DFT results

Task: estimate the DFT-r2SCAN result for Ag(O2)F (C2221, orthorhombic).
Answer: mean electron effective mass 7.30 electron masses

Task: estimate the r²SCAN+rVV10 result for Tl2PbUSe4 (P2/m, monoclinic).
Answer: magnetisation 0.097 T